1. α-cristobalite SiO2(101) with 4.9 single silanols per nm², reaction O-Si(nPr)(OMe)2* + H2O + H2O → O-Si(nPr)(OH)(OMe)* + MeOH + H2O (co-reactant's ligand exchange; following O-H* + Si(nPr)(OMe)3 → O-Si(nPr)(OMe)2* + MeOH; the grafted Si is bonded to one O of the surface), 1.63 nm² cell: ωB97M-V//r2SCAN+rVV10 with a CCSD(T) cluster correction (remark: r2SCAN+rVV10 missed its lab check on barriers) transition-state energy relative to the adsorbed state 1.37 eV, transition state energy with respect to the isolated reactants 0.26 eV, reverse barrier height with respect to the products in their adsorbed state 1.15 eV, max(Ej − Ei) over all states i and later states j of the reaction path, including the desorbed state 1.42 eV
2. H-covered Si(001)-(2×1) with rebonded SB step edges, apart from the reacting sites, reaction GeCl4(g) → GeCl3* + Cl* (dissociative adsorption) at two neighbouring rebonded atoms at a step's foot (bare Si and bare Si), 4.73 nm² supercell: RPBE//r2SCAN+rVV10 (remark: r2SCAN+rVV10 missed its lab check on barriers; a lower path may exist) transition-state energy relative to the adsorbed state 0.26 eV, transition state energy with respect to the isolated reactants 0.49 eV, reverse activation barrier Ea(rev) 3.00 eV, overall reaction barrier, maximum energy rise from any state to a subsequent state 0.49 eV